Calculated properties

- monoclinic GeHf$_{2}$O$_{6}$ in C2, #5: r2SCAN0 theoretical lowest direct band-gap energy E$_{dir}$ 6.986 eV